Calculated properties

r²SCAN gives WMo2Se4S2 (Amm2, no. 38) a magnetic moment of 0.0 μB per atom. GGA-PBEsol gives SrCa2PN (Cc, no. 9) a magnetic moment of 0.0 μB per atom. r²SCAN gives strontium squarate (SrC4O4) (P4/m, no. 83) a magnetic moment of 0.0 μB per atom. HSE06 predicts that BiHg2BeF7 (P1) has a magnetic moment of 0.0 μB per atom. r2SCAN+D4 gives Ge2SeSF4 (Imm2, no. 44) a magnetic moment of 0.0 μB per atom. GGA-PBEsol predicts that CsRuPt3P2 (P4/nmm, no. 129) has a magnetic moment of 0.0 μB per atom. r²SCAN predicts that LiTiPd2 (P4/mmm, no. 123) has a magnetic moment of 0.0 μB per atom. r²SCAN gives silver(I) bromide (AgBr) (Cmmm, no. 65) a magnetic moment of 0.0 μB per atom.